crystal; space group; system; functional; remark; result
Sc8C2N3; No. 12; P_C, 1 out of 4; DFT (LDA); -; density of states within about 0.4 eV of the Fermi level 0.590 states/eV per atom
ordered SrGa0.5Al3.5; No. 115; -; DFT-r2SCAN; -; "lattice constant a 4.454 Å; lattice constant c 11.14 Å"
ZrRuPdGa; I-4m2; (100) surface, 4.2 Å film; DFT-HSE06; -; density of states within about 0.2 eV of the Fermi level 0.442 states/eV per atom
Ga3Zn3Hf; No. 166; -; DFT-PBEsol; -; "elastic constant C33 157.0 GPa; elastic constant C44 36.72 GPa; Poisson's ratio (Hill average) 0.259"
Mg2CdZnO4; Cm; (010) surface, 5.0 Å film; DFT (LDA); -; electron affinity 3.95 eV
Ca3Cu4Si2; C2/m; (010) surface, 4.0 Å film; DFT-r2SCAN; -; density of states within about 0.2 eV of the Fermi level 0.536 states/eV per atom
Ru6TiSi5; No. 65; (010) facet, thickness t = 18.7 Å; vdW-DF3-opt1; -; work function 5.13 eV
V2O3F3; P1; Mo substituting for V (site 1 of 4), 1 in 12; SOGGA; doubtful: it includes the strain energy of another functional's geometry; substitution energy 1.63 eV
PtScY; No. 189; (10-10) facet, thickness t = 12.2 Å; DFT-r2SCAN; -; surface energy 1.31 J/m²
TiIrPdCu; F-43m; -; DFT-HSE06; -; "density of states within about 0.2 eV of the Fermi level 0.234 states/eV per atom; mean Fermi velocity 4.939 10⁵ m/s"
LuVO4 (lutetium orthovanadate); No. 13; (001) facet, thickness t = 7.6 Å; DFT-r2SCAN; -; ionization potential 7.67 eV
Sn4TiS5Se5; -; two-dimensional (2D) nanosheet; DFT-r2SCAN; doubtful; ionization potential 6.25 eV